DFT results

Within LDA on r²SCAN+rVV10 geometries, Al in place of Hf at the 180° domain wall on (100) in polar orthorhombic (Pca21) HfO2 (with the tetragonal pattern kept and the polar layers in register, charge -1, defect at (0.5, 0, 0.5) of the non-polar parent's cell, one defect per 51 Å² of wall, wall moving with oxygen staying in its cation tetrahedron) (remark: not checked against measurements; depends on the cell's width) is found to have a pristine-wall migration barrier for the same area of wall of 0.316 eV.